Simulation summary

Compound & Symmetry & System & Method & Result \\
\hline
Cl$_6$HgSbTl & P-31c, trigonal & - & r2SCAN+rVV10 & electric field gradient V$_{zz}$ at Tl -0.45 ×10²¹ V/m²; η of the EFG at Tl 0.00; electric field gradient V$_{zz}$ at Sb 0.48 ×10²¹ V/m²; η of the EFG at Sb 0.00; unsigned quadrupole coupling constant (QCC) of Sb 6.36 MHz; highest nuclear quadrupole resonance frequency of antimony 1.91 MHz \\
PbO (plumbous oxide) & I4/m, tetragonal & - & r2SCAN with spin–orbit coupling & valence-band spin-splitting energy 0.00 meV; valence-band spin-splitting coefficient α 0.00 eV Å; conduction band spin-splitting energy 0.00 meV; SOC-induced spin-splitting parameter α (conduction band) 0.00 eV Å \\
Ga$_3$PdY$_4$ & Pmm2, orthorhombic & - & DFT-r2SCAN & calculated E$_{gap}$ 0.00 eV \\
Cr$_9$W$_4$ & R-3m, rhombohedral & - & DFT-r2SCAN & antiferromagnetic ordering temperature 486 K; T$_{MFA}$ 1250 K; Curie–Weiss temperature -1090 K; bandwidth of the spin-wave dispersion 235 meV; maximum magnon propagation speed 97 km s⁻¹; minimum magnon velocity v$_{min}$ 73 km s⁻¹ \\
GdCo$_2$CmO$_6$ & Pmc2$_1$, orthorhombic & Gd-155 Mossbauer data & DFT-r2SCAN & Gd IS (vs. SmPd$_3$ source) 0.55 mm/s; Gd Mössbauer quadrupole coupling constant e²qQ -5.63 mm/s; electric field gradient V$_{zz}$ at Gd -12.8 ×10²¹ V/m²; η of the EFG at Gd 0.29 \\
BaS$_4$Y$_2$ & Cmcm, orthorhombic & - & r2SCAN+rVV10 & volume per atom 25.6 Å^3/atom \\
Al$_5$LaPtRh & Imm2, orthorhombic & - & DFT-r2SCAN & imaginary part of the dielectric constant due to interband transitions at 3 eV 12; imaginary part of the dielectric constant due to interband transitions at 5 eV 8.1 \\
Ga$_5$Y & Cmmm, orthorhombic & - & DFT-r2SCAN & electric field gradient V$_{zz}$ at Y 0.92 ×10²¹ V/m²; η of the EFG at Y 0.73 \\